First-principles data

r2SCAN meta-GGA run on hexagonal perovskite Ba3TmRu2O9 (remark: 4f moments left out) finished: largest atomic moment = 1.36 μB, magnetisation = 0.00 T, lead of parallel spins over the best other order = -20 meV per magnetic atom
r2SCAN meta-GGA run on SrLaCuSi3 (space group Fmmm) finished: energy of formation = -0.67 eV/atom
r2SCAN meta-GGA run on (210)-oriented ErNi4As2 surface (space group P4_2/mnm), treated as non-magnetic finished: surface energy = 1.58 J/m2
r²SCAN+U with the gap of HSE06, with independent particles run on V3O6(AsO4) (space group P-4m2) finished: film's extinction coefficient k at 365 nm = 0.05, film's refractive index n at 365 nm = 2.52
HSE06 hybrid DFT run on Rb2SnAs2 (space group Ibam) finished: computed band gap = 1.58 eV
r2SCAN meta-GGA run on Ho3VO6 (space group R-3) (remark: 4f moments left out; the magnetic order is undecided) finished: net moment = 0.20 μB/atom
r²SCAN+rVV10 run on stannite silver zinc tin sulfide finished: energy of formation = -0.47 eV/atom
r2SCAN meta-GGA run on LiSc3O4 (space group Pm-3m) finished: least plasma energy over polarisations = 5.62 eV, ratio of the second-greatest to the greatest of the three principal plasma energies = 1, share of sunlight that a flat surface absorbs = 24 %, transmittance of daylight through a film 20 nm thick = 55 %
Boltzmann equation in PET-MAD, on a structure that the potential relaxed and DFT didn't run on CuInSeS (space group I2_12_12_1), temperature: 300 finished: mean lattice thermal conductivity at 300 K by the Boltzmann equation in a learned potential = 5.21 W/(m K), lattice thermal conductivity in its best direction at 300 K by the Boltzmann equation in a learned potential = 5.24 W/(m K), lattice thermal conductivity in its worst direction at 300 K by the Boltzmann equation in a learned potential = 5.13 W/(m K), ratio of the best direction's lattice thermal conductivity to the worst's at 300 K by the Boltzmann equation in a learned potential = 1.02, mean lattice thermal conductivity with one isotope of each element at 300 K by the Boltzmann equation in a learned potential = 5.23 W/(m K), mean width of the phonons, as a share of their frequency, at 300 K by the Boltzmann equation in a learned potential = 3.33 %
r²SCAN with spin-orbit coupling run on CuIn3P2Te2 (space group P-4m2) finished: spin splitting at the valence edge in r2SCAN = 0.000 meV, linear coefficient of the valence edge's spin splitting in r2SCAN = 0.25 eV Å, share of Rashba's pattern in the valence edge's spins in r2SCAN = 0.00 %, spin splitting at the conduction edge in r2SCAN = 0.000 meV, linear coefficient of the conduction edge's spin splitting in r2SCAN = 0.10 eV Å
r2SCAN meta-GGA run on NaCl-type yttrium phosphide finished: net moment = 0.00 μB/atom
r2SCAN meta-GGA run on NaCl-type lanthanum monoxide finished: bulk modulus = 135 GPa